Computed values

| Compound | Method | Remark | Result |
|---|---|---|---|
| aluminum arsenide (111)B on a rhombohedral alumina(0001) substrate, coincidence cell 2 | r2SCAN+rVV10 | - | work of separation W_sep 1.91 J m-2; shortest nearest-neighbour distance across the interface 1.79 Å; potential step due to the interface dipole 0.854 eV |
| ruthenium diboride (110) on an arsenic(0001) substrate | r2SCAN+rVV10 | - | work of separation W_sep 1.18 J m-2; shortest nearest-neighbour distance across the interface 2.09 Å; CPD 0.873 eV |
| actinium(100) on a sodium lutetium sulfide (101̄4) substrate | r2SCAN+rVV10 | this method failed a lab check: work of separation | work of separation W_sep 1.09 J m-2 |
| P63/mmc Pr(0001) on P6/mmm HfB2(0001) | r2SCAN+rVV10 | - | work of separation W_sep 4.58 J m-2; shortest nearest-neighbour distance across the interface 2.73 Å; CPD -2.85 eV |